{"compound": "LaRu2P2", "space_group": "I4/mmm, No. 139", "system": "+1.2% biaxial strain in the (110) plane", "method": "CHGNet 0.3.0 (machine-learned potential)", "energy relative to the unstrained cell [meV/atom]": 1.806, "mean in-plane stress, positive in tension [GPa]": 1.089}
{"compound": "ordered ZnSe0.4Te0.6", "space_group": "R3m, No. 160", "method": "r2SCAN+D3(BJ)", "calculated band gap [eV]": 1.1}
{"compound": "Mn4GaAlB4", "space_group": "Cmmm", "system": "-1% biaxial strain in the (010) plane", "method": "DFT-PBEsol", "density of states within about 0.2 eV of the Fermi level [states/eV per atom]": 0.583, "spin polarisation near the Fermi level [%]": 14.24, "largest spin moment on one atom [μB]": 0.343, "energy relative to the unstrained cell [meV/atom]": 2.559, "mean in-plane stress, positive in tension [GPa]": -3.958}
{"compound": "Zr2CS MAX phase", "space_group": "P63/mmc", "system": "at 2.5 GPa", "method": "DFT-PBEsol", "lattice constant a [Å]": 3.372, "lattice constant c [Å]": 12.06, "density [g/cm³]": 6.334, "mean distance to the nearest neighbour [Å]": 2.386, "shortest distance from C to its first shell of neighbours [Å]": 2.300, "longest distance from C to its first shell of neighbours [Å]": 2.300, "experiment": "Zr2CS (MAX phase, P63/mmc) at ambient pressure: a = 3.4, c = 12.13 Å; Zr2CS (P63/mmc) at ambient pressure: density 6.2 g/cm³ (theoretical density from lattice parameters)"}